| Formula | Symmetry | Functional | Remark | Energy of mixing from SrZn2F6 and SrZn2Cl6 in the C2/m structure [meV/atom] |
|---|---|---|---|---|
| Cl5 F1 Sr1 Zn2 | #8 | SevenNet-0+D3(BJ) (machine-learned potential) | doubtful: the cell and its end members may not have kept one structure | 34.30 |